Calculated properties

1. interstitial O beneath the N-terminated (10-11) surface of ε-TaN, most favorable subsurface site in the top 2.15 Å for the most weakly adsorbed atom at a coverage of 4.8 O atoms per nm² (4 per supercell), the rest left on the surface: rev-vdW-DF2 (remark: metastable, as a structure with another adatom moved lies lower) Δz of O from the topmost clean-surface atoms (positive outward) -2.69 Å, nearest-neighbor O–Ta distance 2.00 Å, nearest-neighbor O–N distance 2.36 Å, distance between O and its nearest O neighbour in the adsorbed layer 4.36 Å, AIM atomic charge q_O -1.17 e
2. Pd(111) with subsurface interstitial O, least strongly bound atom of the O adlayer (10.1 nm⁻², 6 per cell), lowest-energy site at a depth of 2.15 to 4.3 Å, other adatoms remaining on the surface: rev-vdW-DF2 Δz of O from the topmost clean-surface atoms (positive outward) -3.70 Å, nearest-neighbor O–Pd distance 1.95 Å, distance between O and its nearest O neighbour in the adsorbed layer 5.38 Å, AIM atomic charge q_O -0.70 e
3. W(110) with subsurface interstitial O, most favorable subsurface site in the top 2.15 Å for the most weakly adsorbed atom at a coverage of 10.5 O atoms per nm² (6 per supercell), the rest left on the surface: rev-vdW-DF2 Δz of O from the topmost clean-surface atoms (positive outward) -0.38 Å, nearest-neighbor O–W distance 1.98 Å, distance from the O atom to its nearest O neighbor 2.33 Å, distance between O and its nearest O neighbour in the adsorbed layer 2.33 Å, AIM atomic charge q_O -1.20 e